Task: estimate the GW (G0W0 from PBE) result for ordered W0.25Mo0.75Te2 in Pmm2 (+1.6% (010) biaxial strain, out-of-plane dimension fixed) (remark: doubtful: the step to a band edge, which was taken from another method's bands, may not hold here).
Answer: calculated Eg 1.0 eV

Task: estimate the PBE result for CsInOS in Pmm2 (at 3 GPa).
Answer: calculated Eg 0.4 eV

Q: What does mBJ give for CdZn2S2Se in P3m1 (+2.4% biaxial strain parallel to (0001))?
A: The calculated Eg is 2.3 eV.

Q: What does HSE06@PBE give for ordered AlP0.5As0.5 in Pm (uniaxial strain ε = +1.6% along [010])?
A: The calculated Eg is 2.0 eV.